Calculated properties

At the PBEsol on HSE06 geometries level, La_{Zr}–La_{Hf} in HfZrO4 (HZO) (Pc) (polar orthorhombic phase, Hf and Zr in alternate (001) planes, charge -1, spin 1/2, about C1 symmetry, nucleus: La with 8 O at 2.21 to 3.02 Å, part of the defect, 4.71 Å from the atom with the most spin) (remark: this charge is never the stable one; the defect's images may have set the spin's place) shows a net spin within the atom's Voronoi cell of 0.011 electrons.
According to DD-r²SCAN, Va_{Te}–Va_{Te} in zinc blende cadmium telluride (F-43m) (in its lowest form at each charge) (remark: the pair may not be bound; not checked against measurements) has a lowest principal value of the elastic dipole tensor for q = +4, EF = E_VBM (positive = expansive) of 21.4 eV, an intermediate principal value of the elastic dipole tensor (positive = expansive) for charge state +4, Fermi level at the VBM of 22.2 eV and a maximum principal elastic dipole, charge +4, EF − E_VBM = 0 (positive for expansion) of 22.3 eV.